Calculated properties

HfZrBi (I4/mmm, no. 139); DFT-r2SCAN; energy of formation -0.24 eV/atom
HfNb2C2 (R-3m); DFT-PBEsol; elastic constant C33 456.6 GPa; elastic constant C44 115.6 GPa; Drude plasma energy (mean over directions) 3.445 eV; Drude plasma energy (in the basal plane) 3.589 eV; Drude plasma energy (along c) 3.136 eV; resistivity times mean free path, ρλ (mean over directions) 22.15 10⁻¹⁶ Ω m²
SrCaAuSb (F-43m, no. 216), uniaxial [100] strain of +1.5%, laterally clamped; DFT-r2SCAN (remark: without LO-TO splitting); top optical phonon 148 cm-1
BaAgO4 (P-1); DFT-HSE06; energy of formation -0.79 eV/atom